{"compound": "HfZrO4", "space_group": "I-4m2, tetragonal", "method": "PBEsol", "lowest optical-branch frequency at the BZ center (negative for an imaginary mode) [cm⁻¹]": 127.0}
{"compound": "RbKCa2As2", "space_group": "P4mm, tetragonal", "method": "r²SCAN", "lowest optical-branch frequency at the BZ center (negative for an imaginary mode) [cm⁻¹]": 47.26, "lattice thermal conductivity at 300 K, averaged over x, y and z [W/m-K]": 1.284, "κL perpendicular to c at 300 K [W/m-K]": 1.576, "phonon thermal conductivity along the c-axis at 300 K [W/m-K]": 0.699, "mean phonon thermal conductivity κph at 300 K, excluding phonon-isotope scattering [W/m-K]": 1.298}